First-principles data

a-InGaO (In:Ga = 3:1), O atom (neighbours Ga at 2.02 Å (which has 5 O), In at 2.19 Å (5 O), In at 2.30 Å (6 O), In at 2.37 Å (6 O)), defect-free, melt-quenched sample 6, broadened by 1 eV, energy scale aligned to the experimental peak of ZnO
functional: r2SCAN with half a core hole
remark: such values missed their lab check; a learned potential made the glass
O K-edge absorption onset at a cross section of 0.25 Mb: 531.36 eV
center of mass of the O K-edge XAS spectrum between 528 and 548 eV: 538.40 eV
O K-edge XAS peak position (1st of 4 peaks): 533.2 eV
O K-edge NEXAFS peak energy (2nd peak out of 4): 536.5 eV
energy of the 3rd of 4 peaks in the O K-edge XAS spectrum: 541.7 eV
energy of the 4th of 4 peaks in the oxygen K-edge X-ray absorption spectrum: 545.2 eV

a-In–Ga–Zn–O with cation ratio In:Ga:Zn = 2:3:1, O atom (neighbours Ga at 1.88 Å (which has 4 O), Zn at 1.94 Å (4 O), In at 2.33 Å (5 O); 1.53 Å from the defect) at an O vacancy (charge +2; the missing O was bonded to 2 In, 1 Ga and 1 Zn; nearest metals Ga at 1.7 Å, Zn at 2.1 Å, In at 2.4 Å, In at 2.5 Å and In at 3.5 Å), broadening = 1 eV, energy calibrated to expt. ZnO peak
functional: LAK with a full core hole on r2SCAN geometries
remark: such values missed their lab check; a learned potential made the glass; includes a lasting rearrangement of the glass
O K-edge absorption onset at a cross section of 0.25 Mb: 531.62 eV
center of mass of the O K-edge XAS spectrum between 528 and 548 eV: 537.84 eV
O K-edge XAS peak position (only peak): 534.3 eV

a-InGaO (In:Ga = 1:2), O atom (neighbours Ga at 1.82 Å (which has 4 O), Ga at 1.85 Å (4 O), In at 2.16 Å (6 O); 3.89 Å from the defect) at an O vacancy (charge +2; the missing O was bonded to 1 In and 2 Ga; nearest metals Ga at 2.1 Å, Ga at 2.2 Å, In at 2.9 Å, In at 3.3 Å and Ga at 3.4 Å), broadening = 1 eV, energy calibrated to expt. ZnO peak
functional: r2SCAN with half a core hole
remark: such values missed their lab check; a learned potential made the glass
O K-edge absorption onset at a cross section of 0.25 Mb: 532.70 eV
center of mass of the O K-edge XAS spectrum between 528 and 548 eV: 539.15 eV
O K-edge XAS peak position (1st of 4 peaks): 534.5 eV
O K-edge NEXAFS peak energy (2nd peak out of 4): 536.5 eV
energy of the 3rd of 4 peaks in the O K-edge XAS spectrum: 539.0 eV
energy of the 4th of 4 peaks in the oxygen K-edge X-ray absorption spectrum: 540.8 eV

a-InZnO (In:Zn = 1:1), O atom (neighbours Zn at 1.90 Å (which has 4 O), Zn at 1.98 Å (4 O), Zn at 2.00 Å (4 O), In at 2.13 Å (5 O)), defect-free, melt-quenched sample 7, broadened by 1 eV, energy scale aligned to the experimental peak of ZnO
functional: LAK with a full core hole on r2SCAN geometries
remark: such values missed their lab check; a learned potential made the glass
O K-edge absorption onset at a cross section of 0.25 Mb: 532.27 eV
center of mass of the O K-edge XAS spectrum between 528 and 548 eV: 538.66 eV
O K-edge XAS peak position (1st of 3 peaks): 535.1 eV
O K-edge NEXAFS peak energy (2nd peak out of 3): 537.8 eV
energy of the 3rd of 3 peaks in the O K-edge XAS spectrum: 542.4 eV